Simulation summary

aqueous [Al(C4H4O4)(H2O)5]⁺, octahedral, singlet, ligand bound by 1 carboxyl O; ligand, in any protonation state: succinate / B3LYP-D4/C-PCM with no outer waters / distance from the Al center to the coordinated carboxyl oxygen: 1.837 Å / shortest aluminum–water bond length: 1.916 Å / maximum Al–O distance to coordinated water: 1.941 Å